Calculations on AlGaIn₂Sb₂As₂ in #1 with DFT-LDA (remark: doubtful: it includes the strain energy of another functional's geometry) yield an enthalpy of mixing ΔH_mix from the I4̄ end members In₂GaAlAs₄ and In₂GaAlSb₄ of 11.09 meV/atom.
Calculations on In2GaAlSbAs3 in P1 with DFT-LDA (remark: doubtful: it includes the strain energy of another functional's geometry) yield an enthalpy of mixing ΔH_mix from the I4̄ end members In₂GaAlAs₄ and In₂GaAlSb₄ of 13.18 meV/atom.